Computed values

- bare NiAl(110), surface Al atom (bonded to 6 Ni and 3 Al, and to N of the adsorbate; 0.1 Å above the adsorbate-free surface's top heavy atom) beside intact adsorbed benzotriazole, coverage 1.08 per nm²: PBEsol ΔSCF on r²SCAN+rVV10 geometries (remark: its lab check passed, but had no case like this; its calibration, in a metal, may not carry over) core-level Al 2p3/2 binding energy (from the Fermi level, calibrated to one measured line) 72.84 eV
- solid-phase Cr(C6H6)(CO)3, molecular crystal, sp. gr. P21/m, Z(primitive) = 2: rev-vdW-DF2 mean Cr-C bond length 2.094 Å, shortest intermolecular O-H contact 2.48 Å, shortest intermolecular C-H contact 2.78 Å, shortest intermolecular O-C contact 3.12 Å, shortest intermolecular Cr-O contact 4.35 Å
- a-HfO2, initial OH density 6.7 nm⁻², OH → Cl exchange 1.7 nm⁻², reaction OH(surface) + HCl(g) → Cl(surface) + H2O(g), 1.20 nm² slab cell: r²SCAN+rVV10 (remark: not checked against measurements; a rebuilt layer, which a real surface needn't reach; one patch of a glass that a learned potential made) mean reaction energy (from zero up to this coverage) -0.54 eV, mean reaction energy (from 0.8 per nm² up to this coverage) -0.39 eV
- isolated neutral Sc–Sc atom pair, energies in the center-of-mass system, collision at zero impact parameter, lowest state found: scalar-relativistic Hartree-Fock (remark: not checked against measurements) distance of closest approach (at 3000 eV) 0.3212 Å
- clean (001) face of TiSi2 in the C54 structure, W atom (in F4W; bonded to 4 F, and to 2 Si of the surface) of reacted WF6 (split into F4W (on Si and Ti), F (on Si and Ti) and F (on Ti)), adsorbate coverage of 0.64 per nm²: r²SCAN on r²SCAN+rVV10 geometries (remark: the thin slab distorts; the surface is metastable, as it has a lower form; other products may be lower) Bader charge of W (ground state) 1.66 e, Bader charge of W (with the core hole, counting its charge) 1.21 e, adsorbate's gain of Bader electrons with the core hole (which overstates the charge transfer) 1.36
- gas-phase ion-pair formation e⁻ + RhCp(py) → Rh(py)⁺ (rearranged) + Cp⁻ + e⁻, py: pyridine: ωB97M-V//ωB97X-D3(BJ) (remark: not checked against measurements) thermochemical threshold energy at 0 K 7.91 eV
- CHCHCHCHC* fragmentation step giving CHCHCH* + CHC* on an IrAl(110) slab with an Al/Ir mixed termination: harmonic transition-state theory on rev-vdW-DF2 (remark: this method missed its lab check on barriers) log10 of the forward rate constant in s⁻¹ (200 °C) 3.8, log10 of the forward rate constant in s⁻¹ (300 °C) 5.6, log10 of the forward rate constant in s⁻¹ (400 °C) 6.9, log10 of the backward rate constant in s⁻¹ (300 °C, per site at unit coverages) 3.5
- P42/mnm phase of SnO$_2$ containing 1.7×10²¹ lead atoms per cm³ in place of 6.25% of its tin atoms, neutral dopants on a regular lattice, r2SCAN cell of the dopant-free crystal, SOC off: LAK on r²SCAN geometries (remark: not checked against measurements) number of free carriers per dopant in the host's bands 0.00
- the aqueous cleavage of the Si-Ge bond of Si(SiH3)2(OH)-GeH3 (a cluster model of SiGe) by HF, 3 further explicit waters, etchant at 1 mol/L, associative path: ωB97M-V/SMD//B3LYP-D4 (remark: this method missed its lab check; ωB97M-V's barriers for Ge and SiGe are far above those from measured etch rates) Gibbs energy barrier at 25 °C (largest rise from the reactants or any minimum reached first) 73.2 kJ/mol, log10 of the Eyring rate per bond in s⁻¹ (25 °C, 1 mol/L of etchant) 0.0, log10 of the second-order Eyring rate constant per bond in L mol⁻¹ s⁻¹ (25 °C, dilute limit) 0.0
- aqueous cleavage of the Si-H bond of Si(SiH3)3-H (a cluster model of silicon) by F⁻ with NH4⁺, 3 additional explicit water molecules, 1 M preassociated etchant, associative pathway: ωB97M-V/C-PCM//B3LYP-D4 (remark: this method missed its lab check) Gibbs energy of the reactant complex relative to the separated reactants (25 °C) 31.4 kJ/mol, Gibbs energy of the first transition state relative to the separated reactants (Si-F forms, 25 °C) 71.1 kJ/mol, Gibbs energy of the intermediate relative to the separated reactants (adduct, 25 °C) 61.8 kJ/mol, Gibbs energy of the second transition state relative to the separated reactants (Si-H breaks and H transfer, 25 °C) 104.6 kJ/mol, Gibbs energy of the product complex relative to the separated reactants (25 °C) -0.3 kJ/mol
- a-InZnO (In:Zn = 5:1), In atom (bonded to 6 O at 2.12 to 2.31 Å), defect-free, melt-quenched sample 2: HSE06 on r²SCAN geometries (remark: such values missed their lab check, which had only other elements; a learned potential made the glass) quadrupole coupling C_Q of ¹¹⁵In -100 MHz
- the intermediate in the aqueous cleavage of the Si-C bond of Si(OSiH3)2(OH)-CH3 (a cluster model of a low-k organosilicate) by HF, 3 further explicit waters, etchant at 1 mol/L, associative path; at this point: adduct: ωB97M-V/SMD//B3LYP-D4 Si-C Wiberg bond order (bond to the leaving group) 0.77, intrinsic atomic orbital charge on the central Si 1.81 e, intrinsic atomic orbital charge on the leaving C -0.92 e, Si-F Wiberg bond order (new bond) 0.46
- gas-phase reaction SnCl3(NEt2) → SnCl3(NHEt) + C2H4: ωB97M(2)//PBE0-D3(BJ) (remark: not checked against measurements) activation enthalpy at 298 K (one step) 282.9 kJ/mol
- a-InZnO (In:Zn = 1:1), In atom (bonded to 5 O; 2.51 Å from the defect) at interstitial H (charge +1; as a hydroxyl; nearest metals In at 2.5 Å, In at 2.6 Å, In at 2.9 Å, In at 3.2 Å and Zn at 3.2 Å): r2SCAN meta-GGA (remark: not checked against measurements; a learned potential made the glass; includes a lasting rearrangement of the glass; without the cell's charged background, about 0.2 eV higher per unit of positive charge; with the core hole its sign may differ) initial-state In 1s binding-energy shift (relative to its element's mean in the defect-free film) 0.42 eV, initial-state In 1s binding-energy shift (relative to the same atom without the defect) 0.13 eV
- the gas-phase reaction Ta(CH3)3Cl2 → Ta(CH3)Cl2 + C2H6: rev-vdW-DF2//PBE0-D3(BJ) (remark: not checked against measurements; a ground state's spin is unsure) reaction enthalpy at 298 K 176.0 kJ/mol
- aqueous cleavage of the Si-O bond of Si(OPO(OH)2)(OSiH3)2-OSiH3 (a cluster model of SiO2) by F⁻, 3 additional explicit H₂O, etchant at 1 mol L⁻¹, associative reaction path: ωB97M-V/SMD//B3LYP-D4 (remark: this method missed its lab check) Gibbs energy barrier at 25 °C (largest rise from the reactants or any minimum reached first) 24.1 kJ/mol, log10 of the Eyring rate per bond in s⁻¹ (25 °C, 1 mol/L of etchant) 8.6
- bare Si(001)-2×1 surface with one As atom occupying the closest equivalent top-layer position that has no bond to the site, reaction AsH3(g) → AsH2* + H* (dissociative adsorption) at the two atoms of one dimer (bare Si and bare Si), in-plane supercell area 2.36 nm²: r²SCAN+rVV10 As-Si distance at the transition state (a bond that the reaction forms) 2.40 Å, H-Si distance at the transition state (a bond that the reaction forms) 2.19 Å, As-H distance at the transition state (a bond that the reaction breaks) 1.62 Å, lower bound on the transition state's imaginary frequency 830 cm-1
- m-ZrO2(-111) hydroxylated with 4.5 bridging OH nm⁻², RuO4 adsorbed, in-plane cell area 1.33 nm², pressure of the gas 10 Pa: transition-state theory on r²SCAN+rVV10 (remark: not checked against measurements; includes a rearrangement of the surface) log10 of the equilibrium fractional coverage by the intact molecule, ignoring reactions (250 °C) -0.3
- amorphous oxide with a metal composition of In:Ga:Zn = 3:1:1, In atom (with a share of the trapped electrons; neighbours O at 2.21, 2.27, 2.40 and 2.50 Å; nearest metal Zn at 2.63 Å; 2.54 Å from the defect) at interstitial H (charge -1; as a hydroxyl; nearest metals In at 2.5 Å, Zn at 2.7 Å, In at 2.7 Å, In at 2.8 Å and Zn at 3.1 Å): LAK on r²SCAN geometries (remark: such values missed their lab check, which had only other elements; a learned potential made the glass; it may ionize in a larger cell; metals trap two of the electrons, and in HSE06 such forms are almost never as stable as charge +1) quadrupole coupling C_Q of ¹¹⁵In -347 MHz, field-gradient asymmetry η 0.49
- CCHCHCHC* dissociation into CHCHCHC* and C* on Rh(111) with 6.0 preadsorbed O atoms per nm², slab cell with a surface area of 1.01 nm²: harmonic transition-state theory on rev-vdW-DF2 (remark: this method missed its lab check on clean surfaces' barriers) log10 of the forward rate constant in s⁻¹ (200 °C) -6.1, log10 of the forward rate constant in s⁻¹ (300 °C) -2.8, log10 of the forward rate constant in s⁻¹ (400 °C) -0.6, log10 of the backward rate constant in s⁻¹ (300 °C, per site at unit coverages) 6.0
- N + Cl system (two neutral atoms in free space), lowest electronic state found, unrestricted calculation: scalar-relativistic LDA (remark: unlike r2SCAN's) net number of unpaired spins (0.1 Å apart) 0.00, net number of unpaired spins (0.125 Å apart) 0.00
- elementary step SiIOC(CH3)(CHC(CH3)(O))* → SiOC(CH3)(CHC(CH3)(O))* + I* over the Si-terminated NiSi2(111) slab: r²SCAN+rVV10//rev-vdW-DF2 (remark: not checked against measurements) reaction energy (each species adsorbed separately) -0.01 eV
- perovskite-structured CaTiO3, (001) film at +2% biaxial strain, space group Pmn21: DFT (PBEsol) (remark: not checked against measurements) lowest zone-center optical phonon (20-atom cell, no LO-TO splitting) 119 cm-1, highest zone-center optical phonon (20-atom cell, no LO-TO splitting) 789 cm-1
- gaseous SiMe2(tBu), name: (tert-butyl)dimethylsilicon: CCSD(T)//ωB97X-D3(BJ) (remark: not checked against measurements) vertical ionization energy 7.10 eV, adiabatic ionization energy 6.12 eV, vertical electron affinity 0.44 eV, anion vertical detachment energy 1.55 eV